DFT results

[LAK on r²SCAN geometries] amorphous In-Ga oxide (In:Ga = 1:5), H atom (neighbours Ga at 1.66 Å (which has 3 O), Ga at 1.71 Å (4 O); nearest O at 2.46 and 2.63 Å) at an O vacancy holding one H (charge 0; as H on metal; the missing O was bonded to 3 Ga; nearest metals Ga at 1.8 Å, Ga at 1.9 Å, Ga at 2.2 Å, Ga at 3.3 Å and In at 3.9 Å) (remark: a learned potential made the glass; the structure isn't a minimum in HSE06; this form is never the stable one in HSE06): s-like net spin within the atom's PAW radius = 0.003 electrons
[HSE06-D3(BJ)//r²SCAN+rVV10] non-crystalline SiO2 with 4.1 surface OH groups per square nanometer, reaction O-H* + MoO2Cl2 → O-MoO2Cl* + HCl at a full inhibitor layer of butyl(dimethylamino)dimethylsilane (bound by SiMe2(nBu)(NMe2) + H* → SiC6H15* + C2H7N; 2.1 per nm²), supercell area of 1.45 nm² (remark: not checked against measurements; one patch of a glass that a learned potential made; the slab has a lower form): apparent barrier (transition state vs. separated reactants) = 0.37 eV, activation energy Ea referenced to the adsorbed state = 1.05 eV, energy of the adsorbed products relative to the separated reactants = 0.03 eV, overall energy change of reaction from isolated reactants to isolated products = -0.08 eV